DFT results

With r2SCAN, we obtain for V_{O} in monoclinic HfO2 [P21/c, no. 14] (O site with 3 Hf ligands, mean bond length 2.08 Å, net spin moment 0 μB when the charge is +2 and 1 μB when it is +1) (remark: the host also self-traps holes; such energies were too low in their lab check) an Eem^vert (h⁺ capture, initial q = +1) of 1.65 eV and a vertical absorption energy for exciting a valence band electron to the defect at charge +2 of 4.03 eV.
Calculations on As_{O} in β-Ga2O3 [C2/m, no. 12] (O site with 4 Ga ligands, mean bond length 2.01 Å, net spin moment 1 μB when the charge is +4 and 0 μB when it is +3) with HISS (remark: it has rearranged away from the named sites; one charge is never the lowest (negative U); an unsure charge correction; such values missed their lab check) yield a vertical emission energy for recombination of a conduction band electron with the defect in charge state +4 of 1.39 eV and a vertical photoionization energy for electron emission from charge state +3 of 4.77 eV.
Calculations on Rh_{i} in corundum (Al2O3) (total magnetization (μB): 0 for q = +3, 1 for q = +2, metastable minimum for q = +3) with HISS (remark: such values missed their lab check) yield a vertical emission energy for recombination of a conduction band electron with the defect in charge state +3 of 3.84 eV, a vertical photoionization energy for electron emission from charge state +2 of 7.38 eV, an Eem^vert (h⁺ capture, initial q = +2) of 2.06 eV and a vertical absorption energy for exciting a valence band electron to the defect at charge +3 of 5.60 eV.
Calculations on B_{i} in 4H-SiC (total magnetization (μB): 0 for q = +3, 1 for q = +2, metastable minimum for q = +3) with r2SCAN (remark: such energies were too low in their lab check) yield a vertical emission energy for recombination of a conduction band electron with the defect in charge state +3 of 1.78 eV and a vertical absorption energy for exciting a valence band electron to the defect at charge +3 of 0.83 eV.
With r2SCAN, we obtain for Re on Si's site in β-Si3N4 [P63/m] (net spin 1 μB at charge -4 and 2 μB at charge -5, in a metastable form at charge -4) (remark: one charge is never the lowest (negative U); a lower electronic state was found; an unsure charge correction; such energies were too low in their lab check) a vertical emission energy for recombination of a conduction band electron with the defect in charge state -4 of 0.49 eV, a vertical photoionization energy for electron emission from charge state -5 of 1.74 eV, an Eem^vert (h⁺ capture, initial q = -5) of 3.25 eV and a vertical absorption energy for exciting a valence band electron to the defect at charge -4 of 4.50 eV.
With DD-r²SCAN, we obtain for Hf_{i} in Si (total spin moment of 3 μB in the +1 charge state and 2 μB in the 0 charge state) (remark: the spin is unsure; such values missed their lab check) a vertical emission energy for recombination of a conduction band electron with the defect in charge state +1 of 0.25 eV, a vertical photoionization energy for electron emission from charge state 0 of 0.36 eV, an Eem^vert (h⁺ capture, initial q = 0) of 0.79 eV and a vertical absorption energy for exciting a valence band electron to the defect at charge +1 of 0.90 eV.
With DD-r²SCAN, we obtain for O_{i} in c-In2O3 (total spin moment of 1 μB in the +1 charge state and 0 μB in the 0 charge state) (remark: such values missed their lab check) a vertical emission energy for recombination of a conduction band electron with the defect in charge state +1 of 0.48 eV and a vertical photoionization energy for electron emission from charge state 0 of 3.31 eV.
With DD-r²SCAN, we obtain for Hg on Zr's site in monoclinic ZrO2 [P21/c] (net spin 1 μB at charge -1 and 0 μB at charge -2) (remark: one charge is never the lowest (negative U); the host also self-traps holes; such values missed their lab check) an Eem^vert (h⁺ capture, initial q = -2) of 0.84 eV and a vertical absorption energy for exciting a valence band electron to the defect at charge -1 of 2.67 eV.